Calculated properties

Compound & System & Method & Remark & Result \\
\hline
alpha-quartz silicon dioxide & C interstitial (C$_{\mathrm{i}}$), net charge -2 e & r2SCAN & - & Bader charge of one O atom 0.7 Å from the defect center -1.34 e; mean Bader charge on the 2 Si atoms in the lower-valued of 2 groups at 2.2 Å from the defect centre 3.07 e; partial charge q from Bader analysis of one Si atom 2.2 Å away from the defect center, the higher in signed value of 2 types there 3.24 e; Bader charge of one O atom 2.7 Å from the defect center -1.62 e; average partial charge from Bader analysis of 2 oxygen atoms 2.8 Å away from the defect center -1.62 e; average partial charge from Bader analysis of 2 oxygen atoms 3.0 Å away from the defect center -1.61 e \\
OH-terminated m-HfO$_2$(-111) (terminal OH: 2.3 nm⁻², bridging OH: 2.3 nm⁻²) & surface O atom (bonded to 2 H and Hf; donating an H bond to Cl; 0.2 Å above the adsorbate-free surface's top heavy atom) beside intact adsorbed BCl3, adsorbate coverage of 0.76 per nm² & r2SCAN on r2SCAN+rVV10 geometries & a bond of the surface opens & O Bader charge (ground state) -1.30 e; Bader charge of O with the core hole (hole charge included) -1.05 e \\
hydroxylated α-Al$_2$O$_3$(0001) surface with 15.3 bridging OH groups per nm² & O atom (in C2H6AlO; bonded to H and Al; accepting an H bond from O) of the adsorbed product of the step O-AlEt2* + H2O → O-AlEt(OH)* + C2H6 (earlier: AlEt3 monomer binds at O-H and loses Et as C2H6), adsorbate coverage of 0.73 per nm² & r2SCAN on r2SCAN+rVV10 geometries & the product may have lower forms & O Bader charge (ground state) -1.45 e; Bader charge of O with the core hole (hole charge included) -0.83 e; adsorbate's uptake of Bader electrons in response to core ionisation (overstates the charge transfer) 0.12 \\